Crystal & Symmetry & Case & measured & Method & Remark & Result \\
\hline
CsHg2 & Fd-3m & Sn substituting for Hg, 25% Sn & - & SCAN & doubtful & average DOS within approximately ±0.4 eV of the Fermi level 0.458 states/eV per atom \\
MnNiSeTe(11$\bar{2}$0) & P3m1 & 5.8 Å film & - & r²SCAN & doubtful & magnetization M 0.66 Bohr magnetons per atom \\
tetragonal hafnia(100) & - & 3.5 Å film & HfO2 (phase not stated): electron affinity = 2.7 eV & GGA-PBE & - & conduction band minimum below the vacuum level 2.19 eV \\
VW(010) & Cmmm & 8.8 Å film & - & SevenNet-0 (machine-learned potential) & - & γ$_{surf}$ 3.69 J/m^2 \\
FeNi2O4 & I41/amd & neutral Ni-on-Fe antisite, 28-atom cell, from the pure elements & - & GGA-PBE & doubtful: the cells may be in different spin or electronic states, so their differences needn't come from the stated change & E$_{form}$ -2.67 eV \\
layered LiCoO2 & R-3m & (11-20) surface, 8.4 Å film & - & GGA-PBEsol & - & theoretical electronic band gap 0.00 eV \\
CdMn3Te4 & P-3m1 & (10-10) surface, 3.7 Å film & - & RPBE & not the ground state; doubtful: it includes the strain energy of another functional's geometry & γ$_{surf}$ 0.33 J/m^2 \\
lithium hydroxide & P4/nmm & free-standing 2D crystal, 2 layers & - & r²SCAN+D3(BJ) & - & IP 5.31 eV \\
scheelite-type yttrium arsenate(001) & I4$_{1}$/a & 11.1 Å film & - & vdW-DF & - & conduction band minimum below the vacuum level 3.35 eV \\
Cs$_{2}$AgAuO$_{2}$ & Fmmm & - & - & SevenNet-l3i5 (machine-learned potential) & - & isotropic aggregate V$_{S}$ 1.216 km/s; Θ$_{D}$ (elastic) 132.7 K \\
c-boron nitride & - & - & longitudinal speed of sound = 16420 m/s, or 16.42 km/s (zincblende, orientational average, from measured elastic moduli), transverse speed of sound = 10780 m/s (zincblende, orientational average, from measured elastic moduli), Debye temperature = 1700 K (zincblende) & GGA-PBEsol & - & v$_{L}$ (polycrystal) 16.04 km/s; isotropic aggregate V$_{S}$ 10.52 km/s; Θ$_{D}$ (elastic) 1901 K \\
TiWCP & P-6m2 & neutral P vacancy (next to 6 Ti), 32-atom cell, from the pure elements & - & GGA-PBE & - & E$_{form}$ 2.45 eV \\
CdZnTeSe & R3m & - & - & LDA & - & theoretical electronic band gap 0.00 eV \\
2H-SnS2 & P-3m1 & Al substituting for Sn, under -1.2% of biaxial strain in the (0001) plane, 1 in 9 & - & GGA-PBE & doubtful: it includes the strain energy of another functional's geometry & energy of substitution -0.35 eV \\
K2AgBiSb2 & P-4m2 & neutral Sb vacancy, 24-atom cell, from the pure elements & - & GGA-PBEsol & - & E$_{form}$ 0.54 eV \\
barium disulfide & Cmmm & - & - & LAK & - & theoretical E$_{g}$ (direct) 2.223 eV \\
Ga$_{2}$SbBi(11$\bar{2}$0) & R3m & 6.7 Å film & - & r²SCAN & doubtful: the gap is so narrow that the bands may be crossed or inverted & theoretical E$_{g}$ (direct) 0.344 eV \\
Hf4C3N & Pm-3m & - & - & r²SCAN & - & average DOS within approximately ±0.4 eV of the Fermi level 0.155 states/eV per atom \\
Zn3CdS3Se & Cm & - & - & HSE06@PBE & - & theoretical electronic band gap 2.66 eV \\
hcp Rh & P63/mmc & - & Rh (cubic, Fm-3m): density = 12.4 g/cm³ & GGA-PBE & - & unit-cell edge length a 2.727 Å; c lattice constant 4.386 Å; theoretical density 12.10 g/cm^3; mean nearest-neighbour distance 2.700 Å; minimum interatomic distance 2.700 Å \\
ZrSiC$_{2}$ & R3m & neutral $\mathrm{O_{i}}$, 64-atom cell, from the pure elements & - & BLYP & doubtful: it includes the strain energy of another functional's geometry & E$_{form}$ -2.29 eV \\
aluminium niobate & Cmmm & neutral $\mathrm{v_{Al}}$, under +2% of biaxial strain in the (001) plane ({001} on the underlying tetragonal axes), 24-atom cell & - & GGA-PBE & - & mean radial displacement of the defect's first coordination shell (positive outward) 0.235 Å; largest host-atom relaxation distance 0.350 Å \\
low quartz (silicon dioxide) & - & (0001)-oriented surface, 7.3 Å film & SiO2 (amorphous): electron affinity = 0.9 eV (300 K, approximate) & HSE06@PBE & - & conduction band minimum below the vacuum level 4.34 eV \\
vanadium diselenide & P$\bar{3}$m1 & free-standing 2D crystal, 2 layers & - & vdW-DF-cx & - & magnetization M 0.14 Bohr magnetons per atom \\